| Crystal | System | Theory | Remark | Bader atomic charge q(Hf) in the electronic ground state [e] | QTAIM charge of Hf in the presence of the core hole, including the hole's charge [e] |
|---|---|---|---|---|---|
| hydroxylated monoclinic HfO2 (001) facet with 7.6 μ-OH groups per nm² | surface Hf atom (bonded to 6 O, and to N of the adsorbate; 0.9 Å below the adsorbate-free surface's top heavy atom) beside the adsorbed product of the step O-H* + O-Hf(NMe2)3* → (O)2Hf(NMe2)2* + HNMe2 (earlier: Hf(NMe2)4 binds at O-H and loses NMe2 as HNMe2), surface coverage 0.95 nm⁻² | r2SCAN on r2SCAN+rVV10 geometries | the product may have lower forms | 2.63 | 2.75 |